Computed values

W native oxide, modeled as a-WO3 with 4.1 OH/nm², reaction [C4H12NSi]H* + Hf(NMe2)4 → [C4H12NSi]Hf(NMe2)3* + HNMe2 (Hf(NMe2)4 = tetrakis(dimethylamido)hafnium) at a full inhibitor layer of bis(dimethylamino)dimethylsilane (bound by SiMe2(NMe2)2 + 2 H* → SiC4H13N* + C2H7N; 2.0 per nm²), 1.46 nm² supercell
functional: r²SCAN+rVV10
remark: not checked against measurements; a structure isn't fully relaxed; from a constrained structure, not a true saddle; one patch of a glass that a learned potential made; other bonds change too; the reference layer relaxed to a lower form
TS energy relative to separated reactants: 0.45 eV

gaseous Sb(OMe)2, name: dimethoxoantimony
functional: binary-encounter-Bethe (BEB) theory on Hartree-Fock orbitals with an ωB97M-V threshold
remark: not checked against measurements
total electron-impact ionization cross section Q_ion(8 eV): 0.0609 Å²
total electron-impact ionization cross section Q_ion(10 eV): 0.415 Å²
total electron-impact ionization cross section Q_ion(12 eV): 0.800 Å²
total electron-impact ionization cross section Q_ion(15 eV): 1.98 Å²
total electron-impact ionization cross section Q_ion(20 eV): 4.42 Å²
total electron-impact ionization cross section Q_ion(30 eV): 8.34 Å²

a shorted capacitor of tetragonal (P4mm) KNbO3 (001) between LaO-ended LaNiO3(001) electrodes, 17 cation planes thick, ending in NbO2, cubic perovskite LaNiO3 strained to fit the film, abrupt single-domain model
functional: r²SCAN+rVV10
remark: not checked against measurements; carriers spilled into the film in r2SCAN+rVV10, so barriers and fields reflect a pinned band edge, not the interface
out-of-plane polarization of the mid-film structure, evaluated at zero field: 15.4 μC/cm2

α-cristobalite SiO2(101) with 4.9 single silanols per nm², reaction O-Si(nPr)(OMe)2* + H2O → O-Si(OH)(OMe)2* + C3H8 (co-reactant's ligand exchange; following O-H* + Si(nPr)(OMe)3 → O-Si(nPr)(OMe)2* + MeOH; the grafted Si is bonded to one O of the surface), 1.63 nm² cell
functional: transition-state theory on r²SCAN+rVV10
remark: this method missed its lab check on barriers; a higher saddle may lie on the way
log10 of the rate constant in s⁻¹ from the adsorbed state at 300 °C: -6.7
log10 of the rate constant in s⁻¹ from the adsorbed state at 400 °C: -3.9

YAl3N4 (space group Cm), Mg at an interstitial site (Mg(i)), ordered alloy
functional: r²SCAN with HSE06 band edges
remark: a lower state may be missing; the host's gap may be too narrow
ε(0/2+) − Ev: 3.12 eV
Ec − ε(0/2+): 0.59 eV

O dangling bond (backed by one Si) near the interface of SiO2 on Si0.75Ge0.25(001) strained to Si, 5.3 Å into the amorphous SiO2 from interface 1, total charge 0, reaction: O-H + H′2 → O-H′ + HH′
functional: HISS
remark: one path at one site in one model; the products have a lower arrangement; the same calculation in HSE06 missed its lab check
activation energy for the reverse reaction, Ea,r: 3.10 eV

HfSiO4 in the amorphous state, reaction Si-O + H2 → Si-H + H-O of one molecule with one Si-O bond, attack at the Si of one SiO4 unit, 1.6 Å bond picked for low final-state energy, leaving O shared by 2 Si with a bridging angle of 130°
functional: r²SCAN+rVV10
remark: this method missed its lab check on reaction energies; a learned potential made the glass; the search is unsure in glasses with a metal; the attacked bond doesn't fully break
ΔG of reaction at 25 °C, 1 bar per gas: 0.77 eV
ΔG of reaction at 400 °C, 1 bar per gas: 1.27 eV
ΔG of reaction at 900 °C, 1 bar per gas: 1.94 eV

β-Ga2O3 (010), clean surface, reaction Ga(OCH3)3* + 3 H* (on O) → Ga vacancy holding 3 H + Ga(OCH3)3(g) at a top Ga atom (originally bonded to 3 O), 1.37 nm² surface cell
functional: RPBE//r²SCAN+rVV10
remark: not checked against measurements; the surface is metastable, as it has a lower form
E_des of the etch product: 1.90 eV

N_S point defect in a free-standing Cairo-pentagonal PdS2 monolayer
functional: DFT-HSE06
remark: a hybrid suits the metal reservoir poorly; a lower bound, as the guest's own compounds aren't counted; not checked against measurements
formation energy of the neutral defect under S-rich conditions, with μ_N referenced to N2 gas: 2.38 eV
formation energy of the neutral defect under Pd-rich conditions, with μ_N referenced to N2 gas: 1.73 eV

aqueous ligand exchange [FeCl(H2O)5]²⁺ + Cl⁻ → [FeCl2(H2O)4]⁺ + H2O
functional: r²SCAN-D4/SMD//B3LYP-D4 with 12 explicit outer waters
remark: the same calculation in ωB97M-V/SMD missed its lab check; the method's mean absolute error on like measurements is 1.9 log units
log10 of the stability constant at 25 °C: -1.8

TiO2 (anatase, 8 f.u.) with 4 of the Ti sites occupied by Ga and 2 of the O sites vacant, stress-free, lowest-energy arrangement identified
functional: HSE06 on r²SCAN+rVV10 geometries
remark: the same calculation in r2SCAN+rVV10 missed its lab check; the rutile cell is probably only metastable; the anatase cell is probably only metastable; the anatase cell is partly reconstructed; these methods wrongly put other TiO2 phases below rutile
relative energy (rutile = 0): -226.7 meV per formula unit

gas-phase dissociative electron attachment e⁻ + SiH3(SMe) → SiH2(SMe)⁻ + H
functional: B2GP-PLYP-D3(BJ)//ωB97X-D3(BJ)
remark: not checked against measurements
thermochemical threshold at 0 K: 2.15 eV